Calculated properties

Ta4Nb4C7P [Imm2] was studied in rev-vdW-DF2 (remark: doubtful: it includes the strain energy of another functional's geometry), where its energy of mixing from TaNbP2 and TaNbC2 in the Pmm2 structure equals 73.29 meV/atom.